Simulation summary

According to DFT-r2SCAN, O8Pd3Ti (Pm) has a modulus of rigidity of 42 GPa and a Young's modulus (Y) of 109 GPa. At the r2SCAN+rVV10 level, the (011) surface plane of (C2H6)(CH4)(HCl)2(PBrF2) (P1) (remark: perhaps lowered by a distortion) shows an E_surf of 0.08 J/m^2. At the DFT-HSE06 level, Ga19Sb15P4 (R3) shows a computed minimum direct energy gap of 1.01 eV. According to r2SCAN+U, Cu2O4Zr (I41/a) has a computed energy band gap of 1.58 eV. At the Boltzmann equation in r2SCAN+U level, Ba3Cu26O16 (C222) (temperature: 300) shows a mean fractional linewidth ⟨Γ/ω⟩ at T = 300 K from the r2SCAN+U phonon Boltzmann equation of 3.31 % and a κC/(κP + κC) at T = 300 K (r2SCAN+U phonon BTE) of 43.72 %. According to DFT-r2SCAN, B5BeTi3 (P-62m) has a lowest principal value of ρe-ph at 300 K from the r2SCAN functional of 6.93 μΩ cm, a resistivity ratio of the least conductive to the most conductive direction at the r2SCAN level of 1.61, a Ziman resistivity ρe-ph at T = 77 K of 0.23 μΩ cm, a temperature coefficient of the phonon-limited resistivity at 300 K in r2SCAN of 0.534 % per K, a r2SCAN Drude scattering time τ at 300 K of 29.7 fs and an intraband plasma energy at the r2SCAN level of 4.56 eV. According to G₀W₀@r2SCAN, with spin-orbit coupling where it matters, averaged at 300 K, over all directions, HfO2 (P42/nmc) has a G₀W₀ mean hole effective mass mh* of 1.82 m_0. According to r2SCAN+U, AlO4V (C2/m) has a static dielectric constant ε0 of 19.7. According to DFT-r2SCAN, AlBiS4Si (Ccce) has a magnetic moment of 0.00 Bohr magnetons per atom. At the r2SCAN+rVV10 level, AuBiTe (C2/c) shows an E_f of -0.12 eV per atom. According to DFT-r2SCAN, As3In2PtSr2 (P-6m2) has a modulus of rigidity of 31 GPa and a Young's modulus (Y) of 80 GPa. According to r2SCAN+rVV10, the (001) surface plane of ordered Sn0.5Ge0.5S (P21) has an ionization energy of 5.76 eV.